Q: What does r²SCAN+rVV10 with HSE06 band edges give for a substitutional Pr impurity at the Zn site (Pr_Zn) in MgZnSe2 in Cm (2a site at x = 0.49, y = 0, z = 0.49, growth conditions giving the lowest defect formation energy) (remark: further charges may be stable)?
A: The defect formation energy of the +1 charge state for EF at the valence band edge is -0.08 eV, the defect formation energy of the -1 charge state for EF at the valence band edge is 5.70 eV and the defect formation energy of the -2 charge state for EF at the valence band edge is 9.58 eV.

Task: estimate the r²SCAN+rVV10 with HSE06 band edges result for the Ge vacancy (V_Ge) in Ag2HgGeTe2S2 in C2 (growth conditions giving the lowest defect formation energy).
Answer: defect formation energy of the -4 charge state for EF at the valence band edge 5.94 eV